HSE06+D3 predicts that an isolated sheet of ScSe2 in P-1 (1L) has a calculated band gap of 2.7 eV.
HISS predicts that the (101) Ni2Y3Zn surface in P4/mmm (t_film = 9.7 Å) has a calculated band gap of 0.0 eV.
HSE06+D3 predicts that PtSSe3Sn in Cm has a calculated band gap of 1.0 eV.
r2SCAN+D3(BJ)-ATM predicts that the (100) Ge3Rh5 surface in Pbam (t_film = 5.4 Å) has a calculated band gap of 0.0 eV. When bulk Ge3Rh5 (Pbam) is measured, the band gap is 0 eV (a metal, no gap).
N12-SX gives As3Ru in P-1 a calculated band gap of 1.5 eV.
DFT-HSE06 predicts that the (110) ordered Ta0.5Nb0.5W surface in P4/mmm (t_film = 6.8 Å) has a calculated band gap of 0.0 eV.
HISS gives the (010) RhY6Zn5 surface in Cmmm (t_film = 14.8 Å) a calculated band gap of 0.0 eV.
DFT-HSE06 predicts that a (10-10)-oriented film of CoGa3Zr2 (roughly 9 angstroms thick, using the ordered phase's crystallographic axes) has a calculated band gap of 0.0 eV.
TM gives Li3CeBi2 in C2/m a calculated band gap of 0.0 eV.
r2SCAN+D4 predicts that the (100) AgCl5K4 surface in I4 (t_film = 19.1 Å) has a calculated band gap of 3.6 eV.
DFT-HSE06 gives the (311) Cu3Au-type MnPt3 surface (t_film = 3.5 Å) a calculated band gap of 0.0 eV.
DFT-r2SCAN predicts that Cu8Ge2La4P5Sb in Fmm2 has a calculated band gap of 0.0 eV.
DFT-HSE06 gives GaIn5P4Sb2 in Cm a calculated band gap of 0.5 eV.
PBEsol+D3(BJ) gives the (11-20) AlAsCdSe surface in R3m (t_film = 8.2 Å) a calculated band gap of 1.6 eV.
GAM gives AlAs3Ga3Sb in Cm a calculated band gap of 0.0 eV.
DFT-PBEsol predicts that Cs3H3KNa2P3 in R3 has a calculated band gap of 1.1 eV.
HISS predicts that the (110) AlCY surface in Cmcm (t_film = 6.5 Å) has a calculated band gap of 0.0 eV.
DFT-r2SCAN gives Ga2ZnZr in P4/mmm a calculated band gap of 0.0 eV.
rMS-RPBEl predicts that GaIn2P2Sb in C2/m has a calculated band gap of 0.0 eV.
LDA (VWN) gives the (100) Cu2RhTi surface in I4/mmm (t_film = 7.1 Å) a calculated band gap of 0.0 eV.
DFT (LDA) predicts that AlAu5Ca in I-4m2 has a calculated band gap of 0.0 eV.
rev-vdW-DF2 gives ordered NaBr0.25Cl0.75 in Pm-3m a calculated band gap of 4.8 eV.
DFT-PBEsol gives a (100)-oriented film of Rh5Ta4 (~8 Å thick ({110} of the parent cubic lattice), outermost Rh replaced by Ru) a calculated band gap of 0.0 eV.
DFT-r2SCAN predicts that the (100) B2C2Sr surface in P4/mbm (t_film = 8.1 Å) has a calculated band gap of 1.0 eV.